Compound  Symmetry  Case  Functional  Remark  VBM depth below vacuum [eV]  measured
Cs2AsF5  I4mm  (100) surface, 13.2 Å film  r²SCAN  -  6.35  -
SmSeO3Cl  Pnma  (010) surface, 3.6 Å film  GGA-PBEsol  -  6.22  -
LuSeO$_3$F (010)  P2$_1$/m, No. 11  d$_{slab}$ = 13.8 Å  HISS  -  8.15  -
CaBi2O4  Fdd2  (110) surface, 8.2 Å film  r²SCAN  -  4.08  -
Cu2CdSiS4  I-42m  (100) surface, 10.8 Å film  HISS  -  7.14  -
tin(II) bromide (SnBr$_2$)  P-3m1, No. 164  two-dimensional (2D) nanosheet, 1-layer-thick film  rev-vdW-DF2  -  6.71  -
cesium peroxide (CsO)  Cmce, No. 64  (110) surface plane, d$_{slab}$ = 13.3 Å  r2SCAN+D4  -  2.03  -
IrCuO4  I41md  (110) surface, 8.8 Å film  HISS  -  7.65  -
ordered InTe$_{0.5}$S$_{0.5}$  R3m, No. 160  two-dimensional (2D) nanosheet, number of layers: 2  r2SCAN+SOC  doubtful  5.63  -
Pt3TeS4Se  -  sheet  HSE  doubtful  5.96  -
molybdenum ditelluride (MoTe$_2$)  P-6m2, No. 187  two-dimensional (2D) nanosheet, number of layers: 4  OFR2  -  4.85  MoTe2 (P63/mmc): ionisation energy 4.9 eV ((0001) face, photoemission)
bismuth pyrotitanate (Bi$_2$Ti$_2$O$_7$)  C2/m, No. 12  (110) surface plane, d$_{slab}$ = 11.2 Å  r²SCAN  -  6.34  -